Relaxed structures from a DFT study of interstitial In near the interface of amorphous Al2O3 on amorphous InGa3Zn2O8

They can include metastable forms and reference structures, such as a clean host or a free molecule. Learned potentials proposed many of the starting structures, and made any amorphous part.

A periodic cell (Al104Ga60In21O316Zn40, charge +2, net moment 1 μB), relaxed in HSE06:
541
Lattice="11 11 0 -11 11 0 0 0 25.3497" pbc="T T T"
Ga -2.6 3.937 0.228
O 7.872 9.375 0.214
O -3.103 9.313 0.254
Ga -2.634 15.053 0.309
O 0.231 20.921 0.287
In 2.533 3.917 0.388
O 0.356 9.895 0.35
In 2.539 14.883 0.419
O 5.598 7.194 0.636
Zn -3.446 11.231 0.656
Zn 7.498 11.323 0.696
Zn -7.47 11.722 0.713
Zn 3.648 11.681 0.704
O -5.178 7.097 0.917
Ga -5.439 16.245 0.921
Ga 3.482 7.329 0.968
Ga -1.369 9.087 0.952
Ga 5.554 16.189 0.971
Ga -1.438 20.115 0.981
O -2.012 5.486 1.147
O 3.714 5.459 1.098
O 3.678 16.469 1.125
Ga 3.247 18.288 1.071
In 0.009 6.19 1.238
O 1.561 7.692 1.182
O -5.157 14.197 1.164
O 5.774 14.176 1.205
O -2.083 16.592 1.158
O 1.417 18.759 1.239
In -0.049 17.2 1.266
O -1.992 2.853 1.599
O -2.02 13.914 1.622
Zn -0.048 2.896 1.677
O -7.743 10.124 1.726
O -8.034 13.344 1.673
O 3.007 13.297 1.697
Zn -0.072 13.897 1.686
O 0.346 0.994 1.751
O 3.316 10.124 1.771
O 0.372 12.035 1.785
Zn 1.5 9.602 1.948
Zn -9.602 9.828 1.906
O -1.988 10.537 2.14
O 8.957 10.577 2.149
O -4.696 11.339 2.154
O 6.247 11.356 2.194
O 0.788 4.491 2.333
O -1.095 7.79 2.336
O 0.733 15.505 2.349
O -1.138 18.824 2.356
Ga -4.923 13.083 2.578
Ga 6.018 13.102 2.635
O -7.081 7.82 2.721
O 3.959 7.811 2.74
O -5.013 5.418 2.825
Zn -2.66 6.407 2.776
O -4.987 16.53 2.753
Zn -2.697 17.457 2.826
O 7.229 8.043 3.059
Ga -5.367 7.238 3.153
O -3.718 7.972 3.201
Ga -0.691 11.372 3.152
Ga 10.26 11.417 3.156
Zn -2.319 3.651 3.284
Ga 5.624 7.294 3.331
Zn -2.313 14.668 3.332
Ga -7.155 9.885 3.432
Ga 3.881 9.91 3.483
In -3.709 9.992 3.453
In 7.277 10.039 3.479
Ga -8.16 13.049 3.456
Ga 2.816 13.018 3.472
O 0.396 9.833 3.608
O 0.352 20.88 3.607
O -6.324 13.544 3.816
O 0.974 6.74 3.889
O -3.718 13.429 3.929
O 7.279 13.425 3.937
O 4.644 13.526 3.894
Zn -6.206 15.577 3.866
O 0.981 17.751 3.898
Ga -0.275 8.075 3.973
Zn 4.766 15.562 3.964
Ga -0.252 19.104 3.965
Ga 1.286 4.838 4.074
O -8.137 11.377 4.1
Ga 1.256 15.839 4.088
O 2.878 11.364 4.165
O -1.004 1.87 4.291
O -2.288 5.221 4.306
Zn 2.829 7.144 4.272
O -0.997 12.838 4.28
O -2.303 16.257 4.316
Zn 2.853 18.134 4.331
O -5.584 9.804 4.365
O 5.437 9.785 4.428
O 1.774 2.977 4.575
O 3.135 5.222 4.647
O 1.736 13.958 4.573
O 3.087 16.192 4.694
O -2.367 10.668 4.929
O 8.625 10.691 4.95
O -5.924 7.212 5.043
O -8.049 8.947 4.981
O 2.987 8.913 5.012
Zn 1.625 10.323 5.131
Zn -9.39 10.373 5.107
O 5.178 7.224 5.151
Ga -2.689 12.506 5.204
Ga 8.296 12.529 5.226
Ga -5.513 13.452 5.528
O -0.939 8.023 5.646
Ga 5.456 13.436 5.598
O -5.088 15.256 5.584
O -0.968 19.026 5.622
O 5.895 15.234 5.662
O 0.542 4.722 5.816
O 0.513 15.703 5.821
Zn -0.323 2.958 5.873
Ga -6.374 8.85 5.902
Zn -0.293 13.91 5.855
Ga 4.636 8.849 5.977
O -4.349 12.164 6.109
In -3.202 4.989 6.193
O 6.646 12.167 6.159
In -3.201 15.99 6.206
Zn 4.808 5.839 6.378
Zn 4.811 16.909 6.384
O -2.255 2.868 6.502
In 2.441 3.859 6.509
O -2.253 13.866 6.477
In 2.439 14.872 6.511
Zn -0.236 6.342 6.607
Zn -0.26 17.341 6.578
In -1.897 9.562 6.675
In 9.086 9.556 6.686
O 0.645 10.304 6.73
O -6.95 13.435 6.704
O 0.593 21.311 6.689
O 4.012 13.419 6.759
O -6.468 10.434 6.952
O 4.527 10.441 7.011
O -3.911 9.171 7.209
O 7.066 9.158 7.22
Ga -4.704 10.81 7.342
O 0.942 2.503 7.443
Ga 6.302 10.81 7.404
O 0.956 13.49 7.447
O 1.338 18.065 7.438
O -1.816 5.735 7.454
O 1.324 7.065 7.54
O -1.821 16.738 7.463
O -4.686 6.024 7.614
O -4.689 16.979 7.632
O 3.638 5.074 7.712
O -6.772 8.031 7.709
Zn -9.523 11.642 7.728
O 3.653 16.085 7.717
Ga 0.86 19.757 7.743
O 4.231 8.04 7.762
Ga 0.884 8.771 7.812
Zn 1.534 11.64 7.756
O -2.138 11.267 8.038
O 8.812 11.242 8.073
O -0.887 8.876 8.438
Ga -6.578 12.898 8.414
In -2.981 13.209 8.43
O -0.889 19.821 8.418
Ga 4.42 12.91 8.47
In 7.998 13.213 8.456
Ga -7.149 9.759 8.608
Zn 2.92 6.699 8.675
In -4.829 7.817 8.739
Ga 3.862 9.766 8.677
O -4.893 12.148 8.671
O 6.096 12.152 8.725
Zn 2.874 17.704 8.656
In 6.17 7.797 8.764
O -7.88 11.717 8.843
O -8.953 9.462 8.911
O 3.128 11.726 8.921
Ga -5.563 15.805 8.918
Ga 5.412 15.826 8.884
O -3.912 3.99 9.032
O 2.062 9.463 8.999
O -3.887 14.967 9.091
Ga 0.349 2.761 9.217
Zn -2.233 5.12 9.209
Ga 0.357 13.735 9.211
Zn -2.253 16.146 9.22
O -1.386 3.212 9.496
O -1.37 14.212 9.495
O -5.548 9.672 9.602
O 5.471 9.672 9.647
O -6.525 14.271 9.627
O 0.228 0.883 9.674
Ga -1.406 10.93 9.735
O 0.25 11.871 9.695
O 4.463 14.298 9.661
O 1.616 3.964 9.814
Ga -1.506 7.878 9.833
Ga 9.562 10.956 9.768
O -6.152 6.3 9.91
O 4.858 6.28 9.915
O -3.214 7.259 9.916
O 1.593 14.936 9.858
O -3.212 18.256 9.927
Ga -1.5 18.881 9.858
O -0.87 6.245 10.298
Zn -9.115 11.026 10.304
O -0.919 17.226 10.343
Zn 1.907 11.048 10.39
Zn -4.727 11.223 10.515
O -2.797 11.981 10.523
Zn 6.254 11.236 10.589
O 8.188 12.005 10.559
O 2.125 17.881 10.617
O 2.275 6.901 10.717
Ga 3.077 3.335 10.808
Ga 3.07 14.337 10.847
O -1.22 9.443 10.917
O -1.22 20.462 10.917
In 0.788 5.436 11.141
In 0.732 16.393 11.177
O -8.071 9.81 11.323
O 2.96 9.856 11.431
O -8.589 12.755 11.506
In -1.893 2.61 11.619
O 2.407 12.783 11.607
In -1.919 13.629 11.564
Zn -3.234 6.287 11.683
Ga 4.325 6.403 11.694
Zn -3.236 17.328 11.73
Ga 4.393 17.37 11.69
Ga 2.156 19.282 11.84
O -0.043 3.565 11.927
O 3.551 4.657 12.019
Ga 2.235 8.313 11.966
O -5.749 12.025 11.984
O -0.069 14.511 11.999
O 3.53 15.68 12.043
O -2.81 4.462 12.118
O 5.28 12.07 12.067
O -2.787 15.48 12.182
O 5.994 6.94 12.344
O -4.973 6.93 12.36
Zn -7.393 11.18 12.476
Zn 3.641 11.215 12.609
Ga -1.137 8.957 12.708
Ga -1.186 20.066 12.747
O -0.731 1.155 12.792
Ga 1.055 1.564 12.795
O -0.748 12.107 12.77
O -2.53 7.782 12.891
Ga 1.041 12.574 12.891
O 3.471 18.479 12.912
O -2.584 18.877 12.906
O 0.595 19.277 12.932
O 0.625 8.28 12.977
O 3.487 7.467 13.053
O 0.652 5.624 13.256
Ga -4.93 12.907 13.31
O 0.565 16.588 13.303
Ga 6.165 12.917 13.392
O -3.082 13.028 13.441
Ga -4.259 8.244 13.481
Ga 6.648 8.266 13.485
O -9.078 11.068 13.499
Al 0.038 4.048 13.642
O 1.926 11.115 13.612
O 8.007 13.141 13.593
O -4.349 10.06 13.718
O -5.019 14.693 13.713
O 5.993 14.726 13.678
Al -0.052 15.016 13.708
Al -3.169 4.116 13.814
Zn 4.122 4.273 13.772
O 6.507 10.063 13.756
Al -3.215 15.119 13.85
Zn 4.123 15.196 13.777
O 1.264 2.861 14.046
O -1.336 9.954 14.243
Ga -1.888 11.735 14.186
O 1.14 13.839 14.196
Al 0.701 18.026 14.238
Al 0.722 7.012 14.266
O 9.719 10.068 14.284
Ga 9.416 11.998 14.529
O -1.454 4.034 14.568
Al -7.251 7.52 14.694
O -1.536 14.852 14.665
O -3.479 5.642 14.764
O -3.486 16.632 14.79
Al 3.76 7.512 14.894
O -5.219 7.657 15.037
O -5.527 12.368 15.023
O 4.235 16.767 15.037
O 4.254 5.722 15.112
O 5.779 7.657 15.079
O -7.652 9.287 15.071
O 3.306 9.323 15.144
Al -9.024 10.478 15.126
O 5.51 12.411 15.099
Al -4.551 10.878 15.234
O 2.117 17.837 15.225
O -0.711 18.306 15.203
O 2.094 6.769 15.282
O -0.686 7.287 15.261
Al 1.981 10.54 15.254
Al 6.454 10.886 15.283
O 3.273 3.449 15.456
O 3.329 14.489 15.501
Al -5.079 5.82 15.605
Al -1.058 9.003 15.74
Al -5.052 16.782 15.715
Al -1.046 20.016 15.698
Al 1.432 2.521 15.818
Al -2.254 6.528 15.771
O -2.914 11.427 15.79
Al -2.268 17.541 15.773
O -0.458 1.916 15.859
Al 2.562 5.125 15.907
O 8.075 11.378 15.858
Al 2.622 16.213 15.93
O -8.742 11.96 16.012
Al 1.489 13.631 15.952
O 0.63 20.67 16.042
O 0.855 4.285 16.12
O -2.705 8.291 16.078
O 0.563 9.754 16.099
O 2.296 12.046 16.119
Al -6.248 13.688 16.087
O -2.67 19.315 16.09
Al 4.829 13.741 16.167
O 0.987 15.404 16.232
Al -1.102 3.596 16.374
O -5.235 9.865 16.448
O -0.305 13.039 16.39
O 5.715 9.869 16.497
Al -1.247 14.618 16.494
O -5.194 15.092 16.538
O 5.877 15.168 16.478
Al -4.434 8.253 16.713
Al 6.624 8.318 16.682
Al -6.893 9.401 16.671
Al 4.057 9.398 16.765
O -2.816 2.869 16.927
O -1.938 5.19 16.912
O -1.8 16.315 16.928
O 4.073 7.682 17.015
O -4.18 6.428 17.114
O -6.671 7.749 17.135
O -2.892 13.858 17.139
O -4.227 17.535 17.132
Al -3.585 4.404 17.348
Al -2.902 12.138 17.429
Al 8.086 12.204 17.441
O -6.631 12.844 17.538
O 2.694 5.318 17.642
O -8.035 10.225 17.601
O 2.882 10.241 17.65
O 4.423 12.976 17.664
O 2.804 16.427 17.681
O 1.625 2.542 17.789
Al 1.203 20.654 17.759
Al 1.115 9.666 17.853
Al -8.258 12.029 17.883
O 1.734 13.67 17.924
Al -4.107 14.88 17.912
Al 2.788 12.089 17.956
O -0.608 3.476 18.223
Al 1.237 4.357 18.244
Al 2.909 7.001 18.151
O 1.459 7.98 18.207
Al 0.055 12.84 18.215
Al 1.289 15.489 18.214
Al 3.146 18.066 18.226
O 1.686 19.037 18.227
O -4.356 11.604 18.264
O 6.651 11.659 18.314
O -0.621 14.576 18.327
O -0.593 20.056 18.337
O -4.068 8.598 18.429
O 6.959 8.644 18.42
O -0.674 9.168 18.375
O 9.488 11.78 18.444
O 0.188 16.927 18.485
Al 0.023 1.818 18.551
O 0.204 5.761 18.609
O -9.986 11.218 18.603
O 0.981 11.315 18.633
O -1.574 11.813 18.559
Al -1.424 16.225 18.727
Al -3.757 17.924 18.846
Al -3.657 6.878 18.888
Al -1.441 5.079 18.972
Al -0.163 7.467 19
Al 0.155 18.564 19.034
O -3.379 4.782 19.059
O -1.924 6.886 19.076
Al -5.807 12.65 19.126
O -3.292 15.935 19.061
Al 5.258 12.593 19.207
Al -4.494 10.123 19.323
O -5.134 14.34 19.323
Al 6.48 10.128 19.375
Al 9.577 10.254 19.388
Al -1.506 10.253 19.491
O 4.803 9.417 19.631
O -7.492 11.962 19.633
O -2.117 17.939 19.629
O 3.499 11.992 19.684
O 3.47 6.865 19.806
O 5.912 6.49 19.919
O -6.031 9.437 19.902
O 3.571 17.923 19.907
O 1.948 4.271 20.045
O -4.977 6.431 19.977
O 6.067 13.939 20.135
O 1.87 15.459 20.118
O 8.062 10.147 20.228
O 0.564 1.903 20.261
O -3.036 10.047 20.34
O 0.412 13.048 20.279
Al -4.964 15.801 20.45
Al -9.911 11.165 20.491
Al 1.014 11.236 20.501
In -1.676 13.72 20.458
Al 6.268 15.723 20.488
Al 4.955 7.895 20.601
O -8.76 9.77 20.645
O 2.13 9.813 20.593
O 5.827 11.494 20.606
O -5.147 11.803 20.561
O -1.044 15.836 20.554
O -1.127 4.739 20.7
O 0.268 7.525 20.722
Al 3.83 10.508 20.669
Al -7.137 10.552 20.705
O 0.517 18.44 20.718
Al 2.978 5.515 20.801
Al -5.924 7.819 20.755
O -0.446 21.34 20.813
O -0.545 10.486 20.9
Al 3.072 16.572 20.886
Al -2.276 16.952 21.144
Al 1.401 3.059 21.224
Al 1.446 14.125 21.23
O 4.438 4.572 21.346
O 4.484 15.641 21.383
Al 1.799 8.203 21.548
O 6.404 8.539 21.524
Al 6.671 12.837 21.485
Al 0.142 5.845 21.564
Al 0.347 16.794 21.614
Al 1.931 19.2 21.646
O -4.53 8.19 21.795
O -3.751 16.199 21.813
O 3.679 8.304 21.87
Al 7.671 9.64 21.872
O -3.727 4.913 22.017
O 1.902 6.289 21.953
O -7.241 8.219 22.021
Al -3.366 9.41 21.995
Al -4.269 12.316 21.957
O 8.345 13.378 21.964
Al -2.049 4.231 22.145
O -2.568 12.784 22.136
O 2.026 17.271 22.127
O -8.207 13.466 22.236
O 2.793 13.527 22.233
O -9.899 11.449 22.28
O 1.098 11.537 22.278
O 0.537 4.009 22.393
O 0.516 15.066 22.405
O -7.025 10.957 22.504
O 4.008 10.998 22.459
O -1.194 17.384 22.486
Al -0.275 21.249 22.617
O 9.16 9.185 22.737
Al -0.294 10.271 22.691
Al -6.752 14.377 22.655
Al 4.255 14.446 22.674
O -1.108 6.046 22.812
O -1.809 9.1 22.809
O -4.198 10.779 22.845
O 7.174 11.154 22.824
O -5.193 13.546 22.822
O 5.721 13.481 22.845
Al 2.591 11.891 23.046
O 0.922 8.92 23.063
Al -8.447 11.871 23.065
O 0.903 19.879 23.073
O 5.071 6.41 23.341
Al -4.347 16.814 23.409
Al -4.325 5.766 23.458
Al 4.296 7.94 23.457
Al 5.459 10.861 23.507
Al 8.544 12.425 23.468
O -5.945 6.251 23.619
Al -1.652 7.485 23.593
Al -6.746 7.754 23.613
Al -1.688 18.648 23.581
Al -5.737 10.6 23.691
Al -2.046 12.839 23.814
O -1.664 3.75 23.927
O 10.039 11.535 23.88
O -3.34 18.16 23.992
Al 0.098 3.99 24.059
O -3.31 7.075 24.094
O 5.486 9.175 24.078
O -0.822 11.567 24.06
Al 0.141 14.931 24.101
O -1.579 14.545 24.171
O -5.638 8.985 24.343
O -6.864 14.468 24.406
O 4.114 14.473 24.429
O 2.987 8.042 24.627
O 2.236 11.528 24.696
O -8.878 11.558 24.705
O 2.884 18.942 24.695
O -4.27 4.539 24.827
Al 1.167 8.421 24.795
Al -5.222 13.54 24.763
Al 5.794 13.616 24.77
O -4.25 15.636 24.785
Al 1.083 19.42 24.818
O -5.916 11.852 24.899
O 5.21 11.876 24.911
O -3.46 12.804 24.856
O 7.596 12.916 24.875
O 0.988 5.17 24.997
O -0.61 7.731 25.006
Al 6.65 8.23 25.038
O 0.922 16.19 25.016
O -0.669 18.715 24.992
O 0.574 2.623 25.077
O 0.759 13.615 25.105
Al 0.415 0.786 25.227
Al -4.302 8.112 25.159
Al 0.577 11.745 25.323
